compound	space group	system	theory	static dielectric constant κ
trigonal Sr2CaO3	P-3m1	under biaxial strain of +2.4% in the (0001) plane	PBE	23.2